DFT results

Crystal & System & Theory & Remark & Chemical shift ΔE$_{b}$ of the oxygen 1s binding energy relative to oxygen bonded to oxygen in O$_{3}$ vapour [eV] \\
\hline
low-cristobalite SiO$_{2}$ (101) facet terminated by single silanols at 4.9/nm² & O atom (in C2H7O3Si; bonded to O and Si) of the adsorbed product of the step O-SiHMe2* + O3 → O-SiMe2(OOOH)* (earlier: SiH2Me2 binds at O-H and loses H as H2), adsorbed at an areal density of 0.61/nm² & PBEsol ΔSCF on r2SCAN+rVV10 geometries & not checked against measurements; the product may have lower forms & -3.34 \\